Calculated properties

Cd7S2Te5 (R3m), neutral Cd vacancy (site 3 of 7), 42-atom cell / GGA-PBEsol (remark: doubtful) / total spin moment m$_{s}$ of the cell: 0.375 μB / largest single-site spin moment (m$_{max}$): 0.064 μB
HgZn$_{7}$Se$_{8}$ (Pm), P$_{Se}$ (site 3 of 8), sublattice concentration 1/16 / r2SCAN+D3(BJ) (remark: doubtful) / total spin moment m$_{s}$ of the cell: 0.410 μB / largest single-site spin moment (m$_{max}$): 0.091 μB
MnS$_{2}$O$_{6}$F$_{2}$ (manganese(II) fluorosulfate) (P$\bar{3}$), V$_{S}^{0}$, 33-site supercell / optPBE-vdW (remark: doubtful) / total spin moment m$_{s}$ of the cell: 8.999 μB / largest single-site spin moment (m$_{max}$): 3.143 μB
KBa$_{2}$BiO$_{5}$ (Immm), P$_{O}$ (next to 1 Bi), sublattice concentration 1/20 / vdW-DF-C09 / total spin moment m$_{s}$ of the cell: 1 μB / largest single-site spin moment (m$_{max}$): 0.730 μB
YScO$_{3}$ (yttrium orthoscandate) (R3), V$_{Sc}^{0}$ (site 2 of 2), 30-site supercell / TASK / total spin moment m$_{s}$ of the cell: 3 μB / largest single-site spin moment (m$_{max}$): 0.799 μB
AcSCl (F$\bar{4}$3m), Se$_{Cl}$, sublattice concentration 1/16 / r²SCAN / total spin moment m$_{s}$ of the cell: 1 μB / largest single-site spin moment (m$_{max}$): 0.363 μB
CsClF2 (R-3m), S substituting for Cl, 1 in 8 / r²SCAN / total spin moment m$_{s}$ of the cell: 1 μB / largest single-site spin moment (m$_{max}$): 0.380 μB
SrAl$_{4}$O$_{7}$ (strontium dialuminate) (C2/c), Ni$_{Al}$ (site 1 of 2), sublattice concentration 1/8 / r²SCAN / total spin moment m$_{s}$ of the cell: 3 μB / largest single-site spin moment (m$_{max}$): 1.969 μB
BeZn$_{5}$S$_{3}$Se$_{3}$ (Cm), As$_{S}$ (site 2 of 3), sublattice concentration 1/9 / SCAN+rVV10 / total spin moment m$_{s}$ of the cell: 1 μB / largest single-site spin moment (m$_{max}$): 0.226 μB
LaTlSe2 (R-3m), neutral Se-on-Tl antisite, 28-atom cell / LDA / total spin moment m$_{s}$ of the cell: 3 μB / largest single-site spin moment (m$_{max}$): 1.921 μB
NiC$_{4}$N$_{6}$ (Ni(dca)2) (P4$_{2}$/mnm), B$_{C}$, sublattice concentration 1/16 / GGA-PBEsol / total spin moment m$_{s}$ of the cell: 9 μB / largest single-site spin moment (m$_{max}$): 1.651 μB
β-magnesium molybdate, P$_{O}$ (site 1 of 5), sublattice concentration 1/32 / r²SCAN / total spin moment m$_{s}$ of the cell: 1 μB / largest single-site spin moment (m$_{max}$): 0.403 μB
Mg$_{3}$CdZn$_{4}$S$_{8}$ (Cm), Cu$_{Mg}$ (site 2 of 3), sublattice concentration 1/6 / LDA (remark: doubtful: the moment doesn't fit the electron count, so bands are partly filled on this k-mesh) / total spin moment m$_{s}$ of the cell: 0.823 μB / largest single-site spin moment (m$_{max}$): 0.283 μB
Ba2TiSnO6 (Fm-3m), neutral Ti interstitial, 40-atom cell / r²SCAN (remark: doubtful: the run may have ended in a false, metastable or unconverged electronic or spin state) / total spin moment m$_{s}$ of the cell: 2 μB
FeAl$_{2}$ (Fddd), Mn$_{Fe}$, sublattice concentration 1/16 / r²SCAN (remark: doubtful: the moment doesn't fit the electron count, so bands are partly filled on this k-mesh) / total spin moment m$_{s}$ of the cell: 0.846 μB / largest single-site spin moment (m$_{max}$): 2.301 μB
SrMg$_{2}$WN$_{4}$ (Pmn2$_{1}$), V$_{N}^{0}$ (3-fold site), 32-site supercell / LDA / total spin moment m$_{s}$ of the cell: 0.996 μB / largest single-site spin moment (m$_{max}$): 0.412 μB
Cd$_{7}$S$_{3}$SeTe$_{3}$ (Cm), Bi$_{Te}$ (site 1 of 3), sublattice concentration 1/9 / N12 (remark: doubtful) / total spin moment m$_{s}$ of the cell: 0.009 μB / largest single-site spin moment (m$_{max}$): 0.002 μB
Ti$_{2}$Pd$_{2}$InSb (Fdd2), V$_{Ti}^{0}$, 24-site supercell / r²SCAN (remark: doubtful: the moment doesn't fit the electron count, so bands are partly filled on this k-mesh) / total spin moment m$_{s}$ of the cell: 3.456 μB / largest single-site spin moment (m$_{max}$): 0.549 μB
Sr2ZnO2I2 (C2/m), Al substituting for Zn, 1 in 6 / r2SCAN+D3(BJ)-ATM / total spin moment m$_{s}$ of the cell: 1 μB / largest single-site spin moment (m$_{max}$): 0.067 μB
Al2S3 (R-3), Si substituting for Al (site 2 of 3), 1 in 16 / MVS / total spin moment m$_{s}$ of the cell: 1 μB / largest single-site spin moment (m$_{max}$): 0.263 μB
Co$_{3}$Ag$_{4}$Cu$_{5}$ (P3m1), Cd$_{Cu}$ (site 2 of 5), 20% Cd doping / LDA (remark: doubtful) / total spin moment m$_{s}$ of the cell: 4.852 μB
MgCd$_{4}$S$_{5}$ (Cm), Cl$_{S}$ (site 2 of 5), sublattice concentration 1/15 / GGA-PBEsol (remark: doubtful: the moment doesn't fit the electron count, so bands are partly filled on this k-mesh) / total spin moment m$_{s}$ of the cell: 0.501 μB / largest single-site spin moment (m$_{max}$): 0.017 μB
In7GaSe5S3 (P3m1), Sb substituting for S (site 3 of 3), 1 in 12 / mBEEF / total spin moment m$_{s}$ of the cell: 1 μB / largest single-site spin moment (m$_{max}$): 0.167 μB
Na$_{5}$NpO$_{6}$ (C2/m), N$_{O}$ (site 1 of 2), sublattice concentration 1/18 / PBEsol+U / total spin moment m$_{s}$ of the cell: 1 μB / largest single-site spin moment (m$_{max}$): 0.406 μB